TPSS gives ordered PdSi0.25Ge0.75 in No. 6 (under 20 GPa pressure) a density of states within about 0.2 eV of the Fermi energy of 0.238 states/eV per atom.
DFT (r2SCAN) gives SrNi2As2 in I4/mmm a density of states within about 0.2 eV of the Fermi energy of 0.614 states/eV per atom.
PBE+D3(BJ) gives NbTaS2Te2 in No. 187 a density of states within about 0.2 eV of the Fermi energy of 0.871 states/eV per atom.
DFT-PBE gives Re in P63/mmc (+3% uniaxial strain along [0001]) a density of states within about 0.2 eV of the Fermi energy of 0.708 states/eV per atom, an average band velocity magnitude at EF of 5.629 10⁵ m/s, an elastic strain energy of 22.26 meV atom⁻¹ and an axial stress under uniaxial loading (tensile positive) of 15.85 GPa.
WC gives CrTiN in No. 156 (at the lattice parameters of TiWN) (remark: doubtful) a density of states within about 0.2 eV of the Fermi energy of 0.508 states/eV per atom and an average band velocity magnitude at EF of 3.090 10⁵ m/s.
DFT (r2SCAN) gives NiPtFeMn in No. 65 a density of states within about 0.2 eV of the Fermi energy of 0.739 states/eV per atom, a near-EF spin polarization of -56.22 % and a maximum atom-resolved spin moment of 3.634 μB.
DFT (LDA) gives PbNiCu2S4 in No. 82 (-0.8% uniaxial strain parallel to [001]) a density of states within about 0.2 eV of the Fermi energy of 0.652 states/eV per atom.
DFT (LDA) predicts that CuSnO2 in No. 99 (remark: doubtful: it relaxed to a cell whose proportions differ from the given one's by over 8%) has a density of states within about 0.2 eV of the Fermi energy of 0.451 states/eV per atom and an average band velocity magnitude at EF of 3.367 10⁵ m/s.